(0001) surface of α-quartz SiO2 with 9.7 F per nm², etch step (*O)SiF3 + Cl(g) → *O• + SiClF3(g) (Cl• breaking the last Si-O back bond, from the Si side; once the site has reacted with 1 HF), 1.44 nm² cell; RPBE//r2SCAN+rVV10 (remark: r2SCAN+rVV10 missed its lab check on barriers; semilocal DFT tends to lower or remove radicals' barriers); activation energy from the adsorbed state: 1.13 eV; reverse barrier from the adsorbed products: 0.53 eV; effective activation energy E_a,eff (largest uphill climb from any state to a later one, desorption included): 1.23 eV
initially bare Si-Co-Si-trilayer-terminated CoSi2(111) after adsorption of 3.6 Cl per nm², 1.10 nm² cell; rev-vdW-DF2//r2SCAN+rVV10; E_vac − E_F: 5.58 eV; ΔWF vs. unmodified surface: 0.28 eV
HfO2/SiO2 (IL)/Si(110), O atom (bonded to 3 Hf at 1.97 to 2.27 Å; 2.7 Å from the defect's centre; 1.2 Å into the amorphous HfO2 from the SiO2/HfO2 interface nearest the channel's upper face) at an O vacancy (charge +2; 0.9 Å into the amorphous HfO2 from the SiO2/HfO2 interface nearest the channel's upper face) in a stack; HSE06 ΔSCF (remark: atoms' shifts narrowly missed their lab check; one small model of the interface; includes a wider rearrangement of the stack; includes this model's interface dipole); O 1s XPS peak shift on the binding-energy scale, measured from the mean position inside the defect-free amorphous SiO2 covering the top of the channel: -0.67 eV
HfO2(001) (monoclinic, clean surface), ordered monolayer of the thiol C11H25NS (R-SH → RS* + H*, R = 11-aminoundecyl, H* on a surface anion); optB88-vdW on rev-vdW-DF2 geometries (remark: not checked against measurements; the surface may rebuild to a lower form; a small difference, which magnifies errors); grafting energy per additional molecule between grafting densities of 2.53 and 3.79 nm⁻² (negative = favourable): -3.2 eV
GaN, S-Zn pair (SN–ZnGa), charge 0, Cs symmetry, local vibrational mode: the highest of 3, mainly a stretch of Ga-S, in a phonon gap; r²SCAN (remark: its lab check passed, but had no case like this); vibrational frequency in the harmonic approximation: 415 1/cm; ω_harm (³²S → ³⁴S at the defect S atom): 406 1/cm
bare Si(111), with adatoms and rest atoms (2×2), recoil ejection of Si from the surface, kick along the outward normal to the Si atom, which has 4 Si-Si bonds to the surface and is outermost, 1.54 nm² cell at 0 K, one trajectory after a recoil of 6.834 eV; r2SCAN molecular dynamics; pull-back force on Si at 8.04 fs: 3.04 eV/Å; pull-back force on Si at 17.19 fs: 3.27 eV/Å; pull-back force on Si at 26.39 fs: 3.00 eV/Å; pull-back force on Si at 40.66 fs: 1.55 eV/Å; pull-back force on Si at 59.53 fs: 0.83 eV/Å; pull-back force on Si at 82.85 fs: 0.58 eV/Å
the gas-phase ligand exchange SiH(CH3)3 + SiH3N(CH3)2 → SiH(CH3)2(N(CH3)2) + SiH3CH3; transition-state theory with Eckart tunneling on CCSD(T)//ωB97X-D3(BJ) (remark: not checked against measurements); log₁₀ of the rate coefficient in cm³ molecule⁻¹ s⁻¹ at 100 °C in the high-pressure limit: -43.4; log₁₀ of the rate coefficient in cm³ molecule⁻¹ s⁻¹ at 200 °C in the high-pressure limit: -37.7; log₁₀ of the rate coefficient in cm³ molecule⁻¹ s⁻¹ at 300 °C in the high-pressure limit: -34.0; log₁₀ of the rate coefficient in cm³ molecule⁻¹ s⁻¹ at 400 °C in the high-pressure limit: -31.3
a-Si3N4 with NH2 and NH surface densities of 4.3 and 4.3 nm⁻², band of the antisymmetric N-H stretch of hydrogen-bonded NH2 bonded to Si (one mode per cell) at the reacting site after the step N-H* + SiMe3(NMe2) → N-SiMe3* + HNMe2, 1.2 nm² cell; r2SCAN+rVV10 (remark: such values missed their lab check in r2SCAN+rVV10; one small patch, and a learned potential made the glass; the product may have lower forms; rough for a hydrogen-bonded group); anharmonic wavenumber ν̃_anh (Morse approximation): 3436 1/cm
gadolinium-doped wurtzite GaN (33.3% of cation sites), (0001) film at -1% biaxial strain, one quasi-random Ga32Gd16N48 cell, uniform polarization reversal through the layered hexagonal structure; r2SCAN+rVV10; spontaneous polarisation along c, taken as half the switched charge: 112.7 μC/cm²; average displacement of the anions with respect to the cations: 1.267 Å; path-averaged effective charge of an anion: -2.95 e
P21/c monoclinic phase of Hf0.5Zr0.5O2 with Sc dopants on 9.38% of cation sites and V co-dopants on 9.38%, stress-free, one quasi-random Hf13Zr13Sc3V3O64 cell; r²SCAN; tr(ε^S)/3 (static, relative): 22.2; lowest eigenvalue of the clamped static dielectric tensor: 16.9; middle eigenvalue of the static dielectric tensor at fixed strain: 23.5; largest principal static relative permittivity ε^S: 26.4
amorphous gallium zinc oxide with an atomic Ga:Zn ratio of 2:1, O atom (bonded to 2 Ga and 1 Zn; 3.71 Å from the defect) at interstitial H (charge +1; as a hydroxyl; nearest metals Ga at 2.3 Å, Zn at 2.5 Å, Zn at 2.5 Å, Ga at 2.9 Å and Ga at 3.1 Å); LAK on r2SCAN geometries (remark: such values missed their lab check; a learned potential made the glass); ¹⁷O QCC (C_Q): 4.78 MHz
initially adsorbate-free Al(111) slab with Cl added at an areal density of 14.5 nm⁻², recoil ejection of AlCl from the surface, kick along the outward normal to the group fragment of 1 Al and 1 Cl as a whole with ligands that it shared with its neighbours, which has 8 Al-Al and 1 Cl-Al bonds to the surface and whose Al lies 5.68 Å below the highest atom, 0.83 nm² cell at 0 K; r²SCAN; mean length of its Al-Al bonds to the surface before the kick: 2.85 Å; chlorine–aluminum bond length to the surface before the kick: 2.18 Å; intragroup Al-Cl bond length before the kick: 2.59 Å; total Bader charge of the group before recoil: -0.46 e; pre-kick Bader charge of the kicked Al: 0.38 e; avg. Bader charge (bonded Al neighbors, pre-kick): 0.42 e
substitutional Sn on Ti sites at the (131) twin boundary in C54 TiSi2, 2.74 solute atoms per nm², with a the shortest axis and c the longest; r²SCAN (remark: the solute changed the boundary's structure); shortest Sn–Si interatomic distance: 2.61 Å; shortest Sn–Ti interatomic distance: 2.96 Å; Q_Bader of solute Sn: 0.12 e; GB expansion along the plane normal, referenced to the clean GB: 0.20 Å
amorphous In-Ga-Zn oxide (In:Ga:Zn = 3:1:1), O atom (bonded to 1 In, 1 Ga and 2 Zn; 3.97 Å from the defect) at an O vacancy holding one H (charge -1; as H on metal; the missing O was bonded to 2 In, 1 Ga and 1 Zn; nearest metals Zn at 2.0 Å, Ga at 2.1 Å, In at 2.3 Å, In at 2.5 Å and In at 3.2 Å); HSE06 on r2SCAN geometries (remark: such values missed their lab check; a learned potential made the glass; it may ionize in a larger cell; metals trap two of the electrons, and in HSE06 such forms are almost never as stable as charge +1); ¹⁷O QCC (C_Q): 2.99 MHz
gaseous WCp(CO)2(NO), name: dicarbonyl(cyclopentadienyl)(nitrosyl)tungsten; binary-encounter-Bethe (BEB) theory on G0W0 levels//ωB97X-D3(BJ) (remark: not checked against measurements); maximum total electron-impact ionization cross section: 26.8 Å²; peak position of the electron-impact ionization cross section: 78 eV
Mo(110)-(2×1)-O (θ = 1/2, 3-fold hollow sites), C atom (in C4H10N; bonded to 3 H and C; C-C 1.51 Å) of reacted Hf(NEt2)4 (split into C12H30HfN3 (on O) and C4H10N (on Mo)), coverage 0.55 per nm²; r2SCAN ΔSCF on r2SCAN+rVV10 geometries (remark: its lab check passed, but had no case like this; other products may be lower); C 1s BE (vs. E_F, one-point calibration to experiment): 284.48 eV
amorphous indium gallium oxide with an atomic In:Ga ratio of 1:5, O atom (of those within 4 Å) whose 1s level changes most at interstitial H (charge -1); r²SCAN (remark: such values missed their lab check; a learned potential made the glass; some sites include a lasting rearrangement of the glass; most sites probably have a lower form); mean magnitude of the ¹⁷O quadrupolar coupling constant C_Q over 32 sites: 5.04 MHz; smallest absolute ¹⁷O quadrupole coupling constant C_Q among 32 sites: 2.29 MHz; maximum absolute nuclear quadrupole coupling constant C_Q of oxygen-17 among 32 sites: 6.78 MHz; standard deviation (1σ) of the magnitude of the ¹⁷O quadrupolar coupling constant C_Q over 32 sites: 1.19 MHz; mean abs(C_Q) of ¹⁷O over 14 sites coordinated by 3 Ga: 5.44 MHz; mean abs(C_Q) of ¹⁷O bonded to 2 In and 1 Ga (3 sites): 4.88 MHz
the gas-phase ion-pair formation e⁻ + WO2(NMe2) → WO2⁻ + NMe2⁺ (rearranged) + e⁻; r2SCAN-D4//ωB97X-D3(BJ) (remark: not checked against measurements); thermochemical threshold E_th(0 K): 8.15 eV
interstitial Hf in a-SiN:H with 20 at.% H, Fermi level at mid-gap; r²SCAN (remark: not checked against measurements; the glass is a bond-switching model; no lower charge was tried); thermodynamically stable charge state: 0.00 e
GaSb, vacancy-H pair (v_Sb–H_i), charge 0; r²SCAN (remark: such values missed their lab check, which had only other elements; one k-point can split like atoms by about 0.3 eV); mean Sb 3d BE shift vs. defect-free bulk in the initial-state approximation (2 atoms 4.4 Å from the defect centre, higher-valued of 2 groups at this distance): 0.14 eV; initial-state E_B(defective) − E_B(pristine) for Sb 3d, averaged over 2 atoms 4.8 Å from the defect center: -0.11 eV; initial-state Ga 2p core-level binding energy shift relative to the pristine crystal for an atom 5.3 Å from the defect center: -0.19 eV; initial-state Ga 2p core-level binding energy shift relative to the pristine crystal for an atom 5.7 Å from the defect center: -0.17 eV
Se_N-doped cubic BN (F-43m) at 1.56% N-site occupancy (1.3×10^21 cm^-3), periodic array of neutral dopants, at the undoped r2SCAN lattice, no spin-orbit coupling; LAK on r2SCAN geometries (remark: not checked against measurements); ε_F − ε_c: 0.422 eV
gaseous Cr(CO)5(PH3), name: pentacarbonyl(phosphine)chromium; binary-encounter-Bethe (BEB) theory on Hartree-Fock orbitals with an ωB97M-V threshold (remark: not checked against measurements; its ionization threshold is unsure); total electron impact ionisation cross-section at 50 eV: 17.9 Å²; total electron impact ionisation cross-section at 70 eV: 20.0 Å²; total electron impact ionisation cross-section at 100 eV: 20.5 Å²; total electron impact ionisation cross-section at 200 eV: 17.5 Å²; total electron impact ionisation cross-section at 500 eV: 11.0 Å²; total electron impact ionisation cross-section at 1000 eV: 6.82 Å²
a free-standing (100) film of 6 cation layers cut from polar orthorhombic (Pca21) ZrO2, polar axis c, 1×2 cell, bare, doped with 1 Sn for Zr per 51 Å² cell, dopants in the outermost cation layer; one-shot HSE06 on r2SCAN+rVV10 orbitals and geometries (remark: the same calculation in r2SCAN+rVV10 missed its lab check; the doped film is only metastable; the doped film is only metastable with the dopants in the middle); segregation energy from the film's middle (negative if favorable): -0.304 eV per Sn
polar Pca2_1 ZrO2(001) slab between the Ti faces of two TiN(111) electrodes shorted together, 8 cation planes thick, rock-salt TiN strained to fit the film, abrupt single-domain model, polarization counted from cubic fluorite, with 1 O removed for each outermost cation at its top interface, polarized toward the top interface; PBEsol on r2SCAN+rVV10 geometries (remark: not checked against measurements; a band edge is near the Fermi level in r2SCAN+rVV10, so carriers may spill into the film; electrons in the film probably pin an interface's barrier; the film became distorted at an interface; a band edge is near the Fermi level in r2SCAN+rVV10, so carriers may spill into the film in the reference capacitor; electrons in the film probably pin an interface's barrier in the reference capacitor); n-type Schottky barrier shift at the top interface with respect to the stoichiometric case: -0.10 eV